## amorphous oxide with a metal composition of In:Ga:Zn = 2:1:3, Ga atom (bonded to 4 O at 1.84 to 1.91 Å), defect-free, quenched sample 3
r2SCAN meta-GGA results
remark: such values missed their lab check; a learned potential made the glass
C_Q (e²qQ/h) of ⁷¹Ga: 13.5 MHz
quadrupolar asymmetry parameter η_Q: 0.61

## amorphous In-Ga-O with In:Ga = 2:1, Ga atom (bonded to 4 O; 3.60 Å from the defect) at an O vacancy holding one H (charge +1; as H on metal; the missing O was bonded to 4 In; nearest metals In at 2.2 Å, In at 2.2 Å, In at 2.5 Å, In at 2.6 Å and Ga at 3.6 Å)
HSE06 on r2SCAN geometries results
remark: such values missed their lab check; a learned potential made the glass
C_Q (e²qQ/h) of ⁷¹Ga: 8.8 MHz

## amorphous Ga₂O₃ (a-Ga₂O₃), Ga atom (bonded to 4 O at 1.83 to 1.88 Å) (the higher in coupling of 2 such), defect-free, quenched sample 6
r2SCAN meta-GGA results
remark: such values missed their lab check; a learned potential made the glass
C_Q (e²qQ/h) of ⁷¹Ga: 10.4 MHz
quadrupolar asymmetry parameter η_Q: 0.50

## amorphous In-Ga-O with In:Ga = 1:2, Ga atom (bonded to 4 O; 3.66 Å from the defect) at an O vacancy (charge 0; the missing O was bonded to 2 Ga; nearest metals Ga at 1.6 Å, Ga at 1.7 Å, Ga at 2.6 Å, In at 3.3 Å and In at 3.5 Å)
LAK on r2SCAN geometries results
remark: such values missed their lab check; a learned potential made the glass; the sign means little, as η is near 1
C_Q (e²qQ/h) of ⁷¹Ga: 13.4 MHz

## amorphous oxide with a metal composition of In:Ga:Zn = 3:2:1, Ga atom (bonded to 3 O and 1 H; to 4 O without the defect; 1.68 Å from the defect) at an O vacancy holding one H (charge -1; as H on metal; the missing O was bonded to 2 In and 2 Ga; nearest metals Ga at 1.7 Å, Ga at 1.9 Å, In at 2.9 Å, In at 3.4 Å and In at 3.4 Å)
HSE06 on r2SCAN geometries results
remark: such values missed their lab check; a learned potential made the glass; it may ionize in a larger cell; metals trap two of the electrons, and in HSE06 such forms are almost never as stable as charge +1; includes a lasting rearrangement of the glass
C_Q (e²qQ/h) of ⁷¹Ga: -24.6 MHz

## amorphous Ga-Zn-O with Ga:Zn = 5:1, Ga atom (bonded to 4 O; 3.98 Å from the defect) at interstitial H (charge +1; as a hydroxyl; nearest metals Ga at 2.3 Å, Ga at 2.8 Å, Ga at 2.9 Å, Zn at 2.9 Å and Ga at 3.1 Å)
HSE06 on r2SCAN geometries results
remark: such values missed their lab check; a learned potential made the glass
C_Q (e²qQ/h) of ⁷¹Ga: 31.1 MHz

## amorphous In-Ga-O with In:Ga = 1:5, Ga atom (bonded to 4 O; 3.61 Å from the defect) at an O vacancy holding two H (charge 0; as two H on metals; the missing O was bonded to 1 In and 2 Ga; nearest metals Ga at 2.0 Å, In at 2.0 Å, Ga at 2.4 Å, Ga at 3.0 Å and Ga at 3.2 Å)
LAK on r2SCAN geometries results
remark: such values missed their lab check; a learned potential made the glass; the sign means little, as η is near 1
C_Q (e²qQ/h) of ⁷¹Ga: 16.6 MHz

## amorphous oxide with a metal composition of In:Ga:Zn = 2:3:1, Ga atom (bonded to 4 O; 2.91 Å from the defect) at an O vacancy holding one H (charge -1; as H on metal; the missing O was bonded to 1 In and 2 Ga; nearest metals Ga at 1.7 Å, In at 1.8 Å, Ga at 2.1 Å, Ga at 3.0 Å and Ga at 3.5 Å)
LAK on r2SCAN geometries results
remark: such values missed their lab check; a learned potential made the glass; the structure isn't a minimum in HSE06; metals trap two of the electrons, and in HSE06 such forms are almost never as stable as charge +1; includes a lasting rearrangement of the glass
C_Q (e²qQ/h) of ⁷¹Ga: 19.5 MHz

## amorphous Ga-Zn-O with Ga:Zn = 2:1, Ga atom (bonded to 4 O at 1.81 to 1.88 Å), defect-free, quenched sample 7
HSE06 on r2SCAN geometries results
remark: such values missed their lab check; a learned potential made the glass
C_Q (e²qQ/h) of ⁷¹Ga: 8.3 MHz

## amorphous oxide with a metal composition of In:Ga:Zn = 1:1:2, Ga atom (bonded to 4 O; 2.61 Å from the defect) at interstitial H (charge +1; as a hydroxyl; nearest metals Zn at 2.4 Å, Zn at 2.6 Å, Ga at 2.6 Å, In at 2.8 Å and Ga at 2.8 Å)
r2SCAN meta-GGA results
remark: such values missed their lab check; a learned potential made the glass
C_Q (e²qQ/h) of ⁷¹Ga: -16.8 MHz
quadrupolar asymmetry parameter η_Q: 0.65

## amorphous oxide with a metal composition of In:Ga:Zn = 1:4:1, Ga atom (bonded to 4 O; 3.13 Å from the defect) at interstitial H (charge +1; as a hydroxyl; nearest metals Ga at 2.4 Å, Ga at 2.4 Å, Ga at 2.7 Å, In at 3.1 Å and Ga at 3.1 Å)
r2SCAN meta-GGA results
remark: such values missed their lab check; a learned potential made the glass; the sign means little, as η is near 1
C_Q (e²qQ/h) of ⁷¹Ga: -12.1 MHz
quadrupolar asymmetry parameter η_Q: 0.90

## amorphous In-Ga-O with In:Ga = 1:1, Ga atom (bonded to 4 O at 1.85 to 1.89 Å) (the higher in coupling of 2 such), defect-free, quenched sample 5
HSE06 on r2SCAN geometries results
remark: such values missed their lab check; a learned potential made the glass
C_Q (e²qQ/h) of ⁷¹Ga: 23.5 MHz

## amorphous In-Ga oxide (In:Ga = 3:1), Ga atom (bonded to 4 O at 1.83 to 1.87 Å), defect-free, quenched sample 5
r2SCAN meta-GGA results
remark: such values missed their lab check; a learned potential made the glass
C_Q (e²qQ/h) of ⁷¹Ga: 11.9 MHz
quadrupolar asymmetry parameter η_Q: 0.66

## amorphous oxide with a metal composition of In:Ga:Zn = 1:2:1, Ga atom (bonded to 4 O at 1.80 to 1.92 Å) (the lower in coupling of 2 such), defect-free, quenched sample 5
r2SCAN meta-GGA results
remark: such values missed their lab check; a learned potential made the glass
C_Q (e²qQ/h) of ⁷¹Ga: -13.0 MHz
quadrupolar asymmetry parameter η_Q: 0.45

## amorphous In-Ga-Zn oxide (In:Ga:Zn = 1:3:2), Ga atom (with a share of the trapped electrons; neighbours O at 1.86, 1.87 and 1.92 Å; nearest metal Zn at 2.62 Å; 1.54 Å from the defect) at an O vacancy (charge 0; the missing O was bonded to 2 Ga and 1 Zn; nearest metals Ga at 1.5 Å, Ga at 1.5 Å, Zn at 2.0 Å, Ga at 2.9 Å and Zn at 3.5 Å)
r2SCAN meta-GGA results
remark: such values missed their lab check; a learned potential made the glass; the sign means little, as η is near 1
C_Q (e²qQ/h) of ⁷¹Ga: 12.2 MHz
quadrupolar asymmetry parameter η_Q: 0.85

## amorphous Ga-Zn-O with Ga:Zn = 1:1, Ga atom (bonded to 4 O; 3.47 Å from the defect) at interstitial H (charge -1; as H on metal; nearest metals Ga at 1.5 Å, Zn at 2.1 Å, Ga at 2.7 Å, Zn at 2.9 Å and Ga at 3.1 Å)
LAK on r2SCAN geometries results
remark: such values missed their lab check; a learned potential made the glass; usually not the lowest form at this charge; includes a lasting rearrangement of the glass
C_Q (e²qQ/h) of ⁷¹Ga: 13.7 MHz

## amorphous Ga-Zn oxide (Ga:Zn = 1:2), Ga atom (bonded to 4 O at 1.85 to 1.88 Å), defect-free, quenched sample 7
r2SCAN meta-GGA results
remark: such values missed their lab check; a learned potential made the glass
C_Q (e²qQ/h) of ⁷¹Ga: 11.3 MHz
quadrupolar asymmetry parameter η_Q: 0.60

## amorphous InGaZnO₄ (a-InGaZnO₄), Ga atom (bonded to 5 O; 3.59 Å from the defect) at an O vacancy holding one H (charge -1; as H on metal; the missing O was bonded to 1 In, 1 Ga and 1 Zn; nearest metals Ga at 1.7 Å, Zn at 1.7 Å, In at 2.4 Å, Ga at 2.6 Å and In at 2.9 Å)
HSE06 on r2SCAN geometries results
remark: such values missed their lab check; a learned potential made the glass; it may ionize in a larger cell; metals trap two of the electrons, and in HSE06 such forms are almost never as stable as charge +1; the sign means little, as η is near 1
C_Q (e²qQ/h) of ⁷¹Ga: -11.4 MHz

## amorphous oxide with a metal composition of In:Ga:Zn = 2:1:1, Ga atom (bonded to 4 O; to 5 O without the defect; 2.20 Å from the defect) at an O vacancy holding one H (charge +1; as H on metal; the missing O was bonded to 1 In and 2 Ga; nearest metals Ga at 1.7 Å, Ga at 2.2 Å, In at 2.3 Å, In at 3.0 Å and Zn at 3.4 Å)
HSE06 on r2SCAN geometries results
remark: such values missed their lab check; a learned potential made the glass
C_Q (e²qQ/h) of ⁷¹Ga: 28.4 MHz

## amorphous Ga-Zn-O with Ga:Zn = 1:5, Ga atom (bonded to 4 O; 2.70 Å from the defect) at an O vacancy (charge +2; the missing O was bonded to 1 Ga and 2 Zn; nearest metals Zn at 2.0 Å, Zn at 2.7 Å, Ga at 2.7 Å, Zn at 2.8 Å and Zn at 3.0 Å)
LAK on r2SCAN geometries results
remark: such values missed their lab check; a learned potential made the glass; includes a lasting rearrangement of the glass
C_Q (e²qQ/h) of ⁷¹Ga: 26.4 MHz

## amorphous oxide with a metal composition of In:Ga:Zn = 1:3:6, Ga atom (bonded to 4 O; 3.51 Å from the defect) at an O vacancy holding one H (charge +1; as H on metal; the missing O was bonded to 1 Ga and 3 Zn; nearest metals Zn at 1.6 Å, Ga at 2.3 Å, Zn at 2.5 Å, Ga at 3.0 Å and Zn at 3.2 Å)
r2SCAN meta-GGA results
remark: such values missed their lab check; a learned potential made the glass
C_Q (e²qQ/h) of ⁷¹Ga: -17.2 MHz
quadrupolar asymmetry parameter η_Q: 0.14

## amorphous oxide with a metal composition of In:Ga:Zn = 2:1:2, Ga atom (neighbours O at 1.83, 1.94 and 1.95 Å; H at 1.55 Å; nearest metal Ga at 3.09 Å; 1.55 Å from the defect) at interstitial H (charge -1; as H on metal; nearest metals Ga at 1.6 Å, Ga at 1.9 Å, Zn at 3.1 Å, In at 3.1 Å and Ga at 3.4 Å)
LAK on r2SCAN geometries results
remark: such values missed their lab check; a learned potential made the glass; usually not the lowest form at this charge; includes a lasting rearrangement of the glass
C_Q (e²qQ/h) of ⁷¹Ga: 23.0 MHz
quadrupolar asymmetry parameter η_Q: 0.89

## amorphous oxide with a metal composition of In:Ga:Zn = 3:1:1, Ga atom (neighbours O at 1.83, 1.88, 2.08 and 2.25 Å; H at 1.66 Å; nearest metal In at 3.09 Å; 1.66 Å from the defect) at an O vacancy holding one H (charge +1; as H on metal; the missing O was bonded to 2 In and 1 Ga; nearest metals Ga at 1.8 Å, In at 2.1 Å, In at 2.6 Å, In at 3.2 Å and In at 3.7 Å)
r2SCAN meta-GGA results
remark: such values missed their lab check; a learned potential made the glass
C_Q (e²qQ/h) of ⁷¹Ga: 20.5 MHz
quadrupolar asymmetry parameter η_Q: 0.60

## amorphous oxide with a metal composition of In:Ga:Zn = 10:1:1, Ga atom (bonded to 4 O at 1.82 to 1.87 Å), defect-free, quenched sample 7
HSE06 on r2SCAN geometries results
remark: such values missed their lab check; a learned potential made the glass
C_Q (e²qQ/h) of ⁷¹Ga: -11.2 MHz